AlB2-type B₂Sc, +1% uniaxial strain along [11-20]
functional: PBEsol
density of states within about 0.2 eV of the Fermi level: 0.306 states/eV per atom
mean Fermi velocity: 6.044 10⁵ m/s
energy relative to the unstrained cell: 1.486 meV/atom
uniaxial stress, positive in tension: 4.977 GPa

tetragonal Co₆TaW (space group P4/mmm)
functional: SCAN
density of states within about 0.2 eV of the Fermi level: 0.425 states/eV per atom
spin polarisation near the Fermi level: -26.61 %
largest spin moment on one atom: 0.660 μB

B27-BTi
functional: revTPSS
density of states within about 0.2 eV of the Fermi level: 0.478 states/eV per atom

orthorhombic ordered Mg₀.₂₅Hg₀.₅Zn₀.₂₅O (space group Pmmm), at 8 GPa
functional: r2SCAN
density of states within about 0.2 eV of the Fermi level: 0.120 states/eV per atom

hexagonal Ge₂TiV (space group P6̄m2)
functional: LDA
density of states within about 0.2 eV of the Fermi level: 0.654 states/eV per atom
mean Fermi velocity: 3.989 10⁵ m/s

cubic CoCrCuPb (space group F4̄3m)
functional: PBEsol
density of states within about 0.2 eV of the Fermi level: 1.233 states/eV per atom
mean Fermi velocity: 2.344 10⁵ m/s
spin polarisation near the Fermi level: 45.45 %
largest spin moment on one atom: 3.053 μB

hexagonal LaRu₃Si₂ (space group P6/mmm)
functional: TPSS
density of states within about 0.2 eV of the Fermi level: 0.875 states/eV per atom

hexagonal B₄CrFe (space group P6̄m2), +2% uniaxial strain along [1-100]
functional: PW91
density of states within about 0.2 eV of the Fermi level: 0.476 states/eV per atom

cubic Pd₅Ta (space group F4̄3m), on the lattice of HfPd5
functional: PBEsol
density of states within about 0.2 eV of the Fermi level: 0.501 states/eV per atom

rhombohedral CdN₂Sn (space group R3m)
functional: PBE
density of states within about 0.2 eV of the Fermi level: 0.169 states/eV per atom
mean Fermi velocity: 1.945 10⁵ m/s

hexagonal AsMo (space group P6₃/mmc)
functional: optB88-vdW
density of states within about 0.2 eV of the Fermi level: 0.537 states/eV per atom
mean Fermi velocity: 4.977 10⁵ m/s

trigonal PtSSe₃Sn (space group P3m1)
functional: PBE+D3(BJ)
remark: doubtful: it relaxed to a cell whose proportions differ from the given one's by over 8%
density of states within about 0.2 eV of the Fermi level: 0.137 states/eV per atom

HgGaSn2O6 (space group R3), +3% biaxial strain in the (0001) plane, other dimensions held
functional: PBEsol
density of states within about 0.2 eV of the Fermi level: 0.108 states/eV per atom
energy relative to the unstrained cell: 24.67 meV/atom
mean in-plane stress, positive in tension: 10.32 GPa

PtPdSi2 (space group P21/m), +2.25% shear strain between [010] and [001]
functional: MS2
density of states within about 0.2 eV of the Fermi level: 0.245 states/eV per atom

MoSi2-type AlAu₂
functional: LDA
density of states within about 0.2 eV of the Fermi level: 0.239 states/eV per atom
mean Fermi velocity: 11.57 10⁵ m/s

orthorhombic Ge₂PbSn (space group Pmn2₁)
functional: r2SCAN
density of states within about 0.2 eV of the Fermi level: 0.078 states/eV per atom

hexagonal As₂CCa₃Ti (space group P6̄m2), at 2 GPa
functional: PBE
remark: not the ground state
density of states within about 0.2 eV of the Fermi level: 0.556 states/eV per atom
spin polarisation near the Fermi level: 7.23 %
largest spin moment on one atom: 0.543 μB

MgCd (space group P3m1)
functional: PBE+D3
remark: doubtful: the k-mesh, or the interpolation on it, may be too coarse
density of states within about 0.2 eV of the Fermi level: 0.397 states/eV per atom

NbSiCSn (space group Pmm2)
functional: vdW-DF-cx
density of states within about 0.2 eV of the Fermi level: 0.620 states/eV per atom
mean Fermi velocity: 3.359 10⁵ m/s

monoclinic ordered Nb₀.₅Ta₀.₅O₂ (space group Cm)
functional: PBE
density of states within about 0.2 eV of the Fermi level: 0.543 states/eV per atom

monoclinic CuNiRh₂ (space group Cm), -0.75% uniaxial strain along [100]
functional: r2SCAN
density of states within about 0.2 eV of the Fermi level: 1.325 states/eV per atom
mean Fermi velocity: 2.168 10⁵ m/s

tetragonal CrNW (space group P4/nmm)
functional: PBEsol
density of states within about 0.2 eV of the Fermi level: 0.516 states/eV per atom

Hf2VWMn4 (space group R-3m), on the lattice of Ti2VWMn4
functional: PBEsol
density of states within about 0.2 eV of the Fermi level: 0.583 states/eV per atom

WTiO4 (space group Cmmm), +1.5% shear strain between [010] and [100]
functional: PBE
density of states within about 0.2 eV of the Fermi level: 0.639 states/eV per atom
energy relative to the unstrained cell: 0.301 meV/atom
shear stress: 0.598 GPa

cubic AlAuGa (space group F4̄3m), +4.5% biaxial strain in the (001) plane
functional: revPBE
density of states within about 0.2 eV of the Fermi level: 0.344 states/eV per atom
mean Fermi velocity: 9.969 10⁵ m/s
energy relative to the unstrained cell: 19.57 meV/atom
mean in-plane stress, positive in tension: 3.236 GPa

tetragonal BaHfO₆Ti₂ (space group P4/mmm)
functional: PBE
density of states within about 0.2 eV of the Fermi level: 0.480 states/eV per atom

orthorhombic NiPtV (space group Imm2), +1% uniaxial strain along [100]
functional: LDA
density of states within about 0.2 eV of the Fermi level: 0.812 states/eV per atom
mean Fermi velocity: 3.486 10⁵ m/s

rocksalt HfN (space group Fm3̄m)
functional: PBE
density of states within about 0.2 eV of the Fermi level: 0.310 states/eV per atom

ScBN2 (space group P4/mmm)
functional: SCAN
remark: doubtful
density of states within about 0.2 eV of the Fermi level: 0.152 states/eV per atom

Nb3Rh (space group Pm-3n)
functional: WC
density of states within about 0.2 eV of the Fermi level: 0.776 states/eV per atom

Re2S3Se (space group P3m1)
functional: LDA
density of states within about 0.2 eV of the Fermi level: 0.725 states/eV per atom

monoclinic NbPtS₆Sn (space group Cm), -0.8% biaxial strain in the (010) plane
functional: PBE+D3(BJ)
density of states within about 0.2 eV of the Fermi level: 0.405 states/eV per atom
energy relative to the unstrained cell: 0.835 meV/atom
mean in-plane stress, positive in tension: -0.700 GPa